With DFT (r2SCAN), we obtain for monoclinic As₄CrFe₃ (Pm) an EFG tensor eigenvalue Vzz for Cr of 1.46 ×10²¹ V/m², an asymmetry parameter of the electric field gradient at Cr of 0.26, a Cr NQCC (absolute value) of 5.31 MHz and a position of the highest-frequency peak in the chromium NQR spectrum of 2.68 MHz.
Calculations on triclinic C₁₂H₁₂BiBr₃N₂ (P1̄) with r2SCAN+rVV10 yield an EFG tensor eigenvalue Vzz for Bi of 21.5 ×10²¹ V/m², an asymmetry parameter of the electric field gradient at Bi of 0.25, a Bi NQCC (absolute value) of 219 MHz and a position of the highest-frequency peak in the bismuth NQR spectrum of 36.4 MHz.